First-principles data

Within r²SCAN, Heusler Ru2CrGe is found to have a density of 10.23 g/cm³, an energy above competing phases of -165 meV/atom and a cohesive energy of 5.29 eV/atom.